1. α-cristobalite O$_2$Si: DFT-r2SCAN frequency of the lowest-lying optical mode 48 1/cm, Reststrahlen band width (Re ε < 0) within 770–1250 cm⁻¹ 139 1/cm
2. BiTe$_2$Tl (Fd$\bar{3}$m, #227): r²SCAN+rVV10 frequency of the lowest-lying optical mode 27 1/cm, ω$_{max}$(Γ) with LO–TO splitting 123 1/cm